DFT results

With r²SCAN+U+rVV10, we obtain for C5H6N2NiO6 (P-1) a gap slope with pressure of -68.4 meV/GPa, a calculated gap slope with log volume of 1.70 eV, a calculated least direct gap slope with log volume of 1.60 eV, a log moment slope with log volume of -0.02 and a hydrostatic bulk modulus of 24.8 GPa. Calculations on ZrSrF6 (Fm-3m) with r2SCAN meta-GGA yield a gap slope with pressure of 56.5 meV/GPa, a calculated gap slope with log volume of -2.91 eV, a calculated least direct gap slope with log volume of -2.91 eV and a hydrostatic bulk modulus of 51.4 GPa.